Calculated properties

When a Cl atom (bonded to B) of intact adsorbed BCl3 on clean (110) surface of NiAl (coverage 1.08 per nm²) is calculated with RPBE ΔSCF on r2SCAN+rVV10 geometries (remark: its lab check passed, but had no case like this), the Cl 2p3/2 core-electron binding energy (CEBE) from E_F on a scale anchored to one measured line is 198.85 eV.

When Au adatom on free-standing 1L 1H-MoTe2 with one V_Mo point defect (at its deepest site) is calculated with r2SCAN+rVV10, the magnitude of z relative to the sheet midplane is 0.17 Å, the net atomic charge of Au from Bader analysis is -0.39 e, the Hirshfeld atomic spin moment, Au is 0.02 μB, the total spin magnetic moment is 1 μB and the shortest gold–tellurium distance is 2.66 Å.

When La on Hf's site in a stack of monoclinic HfO2(010) between TiN(001) electrodes (2.8 Å from the electrode's outer plane at interface 1, at a site bonded to 7 O, 9.4×10¹³ per cm²) is calculated with LAK (remark: one site in one model), the number of electrons the electrode gains from the defect, from Bader analysis is -0.43 and the atoms-in-molecules (AIM) net charge on the lanthanum atom is 2.16 e.

When fluorine incorporated in place of oxygen in an amorphous In-Zn-O network (In-to-Zn ratio of 1 to 5) (at an O site originally bonded to Zn at 1.96 Å, Zn at 1.98 Å, Zn at 2.00 Å, In at 2.23 Å) is calculated with HSE06 (remark: a learned potential made the glass; not checked against measurements; one site in one model), the reaction energy ΔE for V_O (charge 0) + ½F2 → filled site (charge +1) with E_F at the conduction band minimum (negative if favourable) is -4.51 eV and the reaction energy ΔE for V_O (charge +2) + ½F2 → filled site (charge +1) with E_F at the conduction band minimum (negative if favourable) is -4.71 eV.

When C diffusion toward the bulk at the Si-terminated NiSi2(111) surface (2.0 C atoms/nm², from its most stable site up to 2.58 Å deep to that 2.58 to 5.16 Å deep) is calculated with rev-vdW-DF2 (remark: not checked against measurements), the overall activation energy (no ZPE) is 0.93 eV, the zero-point energy correction to the barrier is -0.02 eV and the rate prefactor ν at 300 °C is 6.1e+12 s⁻¹.

When the reaction Cl* + Si2H6 → H* + SiH2(SiH3)Cl on Si(100)-(2×1), with one Cl on each dimer atom (1.18 nm² cell) is calculated with r2SCAN+rVV10 (remark: this method missed its lab check on barriers), the ΔE_TS (vs. separated reactants) is 1.35 eV.

When the protonolysis reaction Ir(CH2CHCH2)(CO)3(g) + HI(g) → IrI(CO)3(g) + CH3CHCH2(g) is calculated with transition-state theory with Eckart tunneling on PBE0-D3(BJ)//ωB97X-D3(BJ) (remark: the same calculation in ωB97M-V missed its lab check on rates; part of the path wasn't followed, so the barrier may be higher), the decadic logarithm of the reaction rate constant in cm³ per molecule per second at 100 °C in the high-pressure limit is -15.3, the decadic logarithm of the reaction rate constant in cm³ per molecule per second at 200 °C in the high-pressure limit is -14.9, the decadic logarithm of the reaction rate constant in cm³ per molecule per second at 300 °C in the high-pressure limit is -14.7 and the decadic logarithm of the reaction rate constant in cm³ per molecule per second at 400 °C in the high-pressure limit is -14.5.

When N_O in low-density a-InGaZnO4 (5.24 g/cm³) (at an O site originally bonded to Ga at 1.87 Å, In at 2.11 Å, In at 2.15 Å, Fermi level at the conduction band minimum, against ½N2 and ½O2) is calculated with DD-PBE0 (remark: a learned potential made the glass; not checked against measurements, and a related check on crystals missed; a single hole may be bound too weakly; one site in one model), the E_f (q = 0) is 4.65 eV.

We ran r²SCAN on Cu (Fm-3m) (in shear on (111) along [11-2], other stresses relaxed) and found that its E_strain at shear strain γ = 1.4% is 0.3 meV/atom, its E_strain at shear strain γ = 3.5% is 1.5 meV/atom, its E_strain at shear strain γ = 7% is 5.4 meV/atom, its E_strain at shear strain γ = 10.5% is 10.8 meV/atom, its E_strain at shear strain γ = 12.2% is 13.8 meV/atom and its E_strain at shear strain γ = 14% is 16.8 meV/atom.

We ran r²SCAN on Ca-doped tetragonal (P42/nmc) ZrO2 with Ca on 3.12% of cation sites and compensating vacancies on 1.56% of O sites (clamped to the polar phase's (111) plane at +1% biaxial strain, in its own lowest orientation, one quasi-random Zr31CaO63 cell) (remark: the same calculation in r2SCAN+rVV10 missed its lab check) and found that its energy difference from the polar Pca2_1 film, E − E_film(Pca2_1) is 19.2 meV per formula unit.

When Ag on Si's site in 4H-SiC (P63mc) (on the 2b site with 4 C neighbours at a mean 1.89 Å) is calculated with HSE06, the spectral width of the emission at T = 300 K (e⁻ capture, initial q = 0) is 0.34 eV.

When SrAu3Ge (P4/nmm) (r2SCAN structure) is calculated with HSE06 + Boltzmann transport with a constant mean free path (remark: the same calculation in r2SCAN missed its lab check), the apparent carrier concentration from the magnitude of the mean Hall coefficient at 295 K is 1.91 ×10²² cm⁻³ and the carrier Hall mobility normalised to a mean free path of 1 nm at 295 K is 2.32 cm2/V·s.

When the gas-phase dissociative ionization e⁻ + TaCl5(py) → TaCl4(py) + Cl⁺ + 2 e⁻ (py: pyridine) is calculated with PBE0-D3(BJ)//ωB97X-D3(BJ) (remark: not checked against measurements), the thermochemical onset at 0 K is 16.70 eV.

We ran PBE0-D3(BJ) on r2SCAN+rVV10 geometries on the reaction Si-C + H2 → Si-H + H-C of one molecule with one Si-C bond in amorphous SiOC (9 at.% C, no H, modeled as Si42C10O64) (at one 1.89 Å bond picked as typical, with the attacked Si bonded to 2 O and 2 C, and the leaving C to 4 Si at angles of 84°, 103° and 112° to the bond) (remark: not checked against measurements; the glass is a bond-switching model) and found that its reactant complex energy with respect to the isolated molecule and the empty glass is 0.22 eV.

We ran a collision-limit estimate on ωB97M(2)//PBE0-D3(BJ) on the gas-phase reaction RuBr → Ru + Br (remark: not checked against measurements; spin-orbit coupling is treated only roughly) and found that its upper-bound log10 k(p→∞) at 200 °C, with k in s⁻¹ is -18.7, its upper-bound log10 k(p→∞) at 300 °C, with k in s⁻¹ is -12.9 and its upper-bound log10 k(p→∞) at 400 °C, with k in s⁻¹ is -8.8.

When an In atom (bonded to 5 O and 1 H; to 5 O without the defect; 2.12 Å from the defect) at an O vacancy holding one H (charge +1; as H on metal; the missing O was bonded to 4 In; nearest metals In at 2.1 Å, In at 2.2 Å, In at 2.3 Å, Ga at 3.3 Å and In at 3.6 Å) in amorphous In-Ga oxide (In:Ga = 1:2) is calculated with r²SCAN (remark: such values missed their lab check, which had only other elements; a learned potential made the glass), the ¹¹⁵In quadrupolar coupling constant C_Q is 160 MHz and the EFG asymmetry parameter η is 0.82.